Within ωB97M-V/SMD//B3LYP-D4 with no outer waters and a literature proton hydration energy, the aqueous half-reaction [Co(C4H4O6)(H2O)4]⁺ + e⁻ ⇌ [Co(C4H4O6)(H2O)3] + H2O (ligand, in any protonation state: L-tartrate) (remark: this method missed its lab check; the method's mean absolute error on like measurements is 0.49 V) is found to have an E⁰ vs. standard hydrogen electrode of 1.90 V.